r²SCAN+rVV10 run on C5H4BrNO3 in Pna21 finished: mean Bader charge (C) = 0.29 e, mean Bader charge (H) = 0.14 e, mean Bader charge (O) = -0.72 e, mean Bader charge (N) = 0.27 e, mean Bader charge (Br) = -0.13 e
r2SCAN run on La3PtCu2In3 in P-62m finished: mean Bader charge (La) = 1.36 e, mean Bader charge (Pt) = -1.53 e, mean Bader charge (Cu) = -0.97 e, mean Bader charge (In) = -0.20 e